First-principles data

orthorhombic ordered YAs$_{0.25}$Sb$_{0.75}$ [Cmmm], Si dopant on an As site, 1 of 4 replaced by hybrid DFT (HSE06) -> N(E) within ~0.4 eV of E$_{F}$ 0.139 states/eV per atom
Ge6SiC [R3m], neutral Si vacancy, 32-atom cell by DFT (r2SCAN) -> N(E) within ~0.4 eV of E$_{F}$ 0.122 states/eV per atom
tetragonal PdIn$_{2}$ [I4/mcm], neutral In-on-Pd antisite defect, cell size N$_{atoms}$ = 24 by DFT (r2SCAN) -> N(E) within ~0.4 eV of E$_{F}$ 0.393 states/eV per atom
hexagonal Zr$_{6}$RhAl$_{2}$ [P$\bar{6}$2m], neutral H interstitial defect, cell size N$_{atoms}$ = 27 by DFT (PBEsol) -> N(E) within ~0.4 eV of E$_{F}$ 0.938 states/eV per atom
Pd2Ni12Ge7 [P-6] by DFT (r2SCAN) -> N(E) within ~0.4 eV of E$_{F}$ 0.412 states/eV per atom
tetragonal Ni$_{2}$CuIn [I$\bar{4}$m2], neutral Ni vacancy defect (site 2 of 2), cell size N$_{atoms}$ = 32 by OFR2 -> N(E) within ~0.4 eV of E$_{F}$ 0.740 states/eV per atom
tetragonal NbPd$_{9}$Ag$_{2}$ [P4/mmm], Au dopant on a Pd site (site 1 of 4), 1 of 18 replaced by hybrid DFT (HSE06) -> N(E) within ~0.4 eV of E$_{F}$ 0.472 states/eV per atom
monoclinic TiNi$_{2}$ZnAl$_{4}$ [C2/m], Hf dopant on a Ti site, 1 of 4 replaced by HISS -> N(E) within ~0.4 eV of E$_{F}$ 0.293 states/eV per atom
Bi2O2Te [I4/mmm], Ta substituting for Bi, 1 in 10 by DFT (r2SCAN) -> N(E) within ~0.4 eV of E$_{F}$ 0.222 states/eV per atom
orthorhombic La₃CeCu₂O₈ (lanthanum cerium copper oxide) [Amm2] by DFT (PBEsol) (remark: doubtful) -> N(E) within ~0.4 eV of E$_{F}$ 0.652 states/eV per atom
cubic Hf$_{2}$MoPt [Fm$\bar{3}$m], Zr dopant on a Hf site, dopant: Zr, 12.5% by DFT (r2SCAN) -> N(E) within ~0.4 eV of E$_{F}$ 0.394 states/eV per atom
tetragonal RuCo$_{2}$Ni [P4/mmm] by DFT (r2SCAN) -> N(E) within ~0.4 eV of E$_{F}$ 0.873 states/eV per atom, spin polarisation in the vicinity of the Fermi level -28.98 %, largest on-site spin moment 2.012 μ_B